Crystal, Space group, Case, Method, Remark, Result
rhombohedral LiLa2FeO6, R-3, ε_biax = -1.2% in the (0001) plane, PBEsol, doubtful, hole effective mass m_h* harmonically averaged over directions 1.326 m_e
InGaS2, -, 2D sheet, rSCAN, doubtful, hole effective mass m_h* harmonically averaged over directions 2.902 m_e
tetragonal HfGe5N8, I-4, -, r2SCAN, -, hole effective mass m_h* harmonically averaged over directions 1.087 m_e
rhombohedral PbB2SnO6, R-3, -, PBEsol, -, hole effective mass m_h* harmonically averaged over directions 1.828 m_e
Li2TaNbO6, R3, -2.25% biaxial strain in the (11-20) plane, LAK, doubtful, hole effective mass m_h* harmonically averaged over directions 2.041 m_e
Ti2SiO6, C2, -, PBEsol, doubtful, hole effective mass m_h* harmonically averaged over directions 2.214 m_e
GeHf2O6, C222, +2% biaxial strain in the (100) plane, r2SCAN, doubtful, hole effective mass m_h* harmonically averaged over directions 2.801 m_e
monoclinic NaP2BiSe6, P21, ε_biax = -0.5% in the (001) plane, PBE, -, hole effective mass m_h* harmonically averaged over directions 1.470 m_e; energy difference ΔE with respect to the unstrained lattice 0.181 meV per atom; half-trace of the in-plane stress tensor (compression negative) -0.177 GPa
orthorhombic CdAgPO4, Cmcm, ε_biax = -1% in the (001) plane, PBEsol, -, hole effective mass m_h* harmonically averaged over directions 1.454 m_e; energy difference ΔE with respect to the unstrained lattice 1.407 meV per atom; half-trace of the in-plane stress tensor (compression negative) -1.606 GPa
orthorhombic Ga3P2As, Imm2, -, r2SCAN+D3(BJ), -, hole effective mass m_h* harmonically averaged over directions 0.227 m_e
monoclinic Pb2LaNbO6, C2/m, -, PBEsol, doubtful, hole effective mass m_h* harmonically averaged over directions 0.871 m_e
orthorhombic KLaTi2O6, Amm2, "+2% strain along [100], no Poisson relaxation", PBEsol, doubtful, hole effective mass m_h* harmonically averaged over directions 1.181 m_e